DFT results

Crystal; Space group; Method; Calculated smallest valence-to-conduction band gap at the same k-point [eV]
AlScB2N4; P3m1, no. 156; r2SCAN+rVV10; 1.603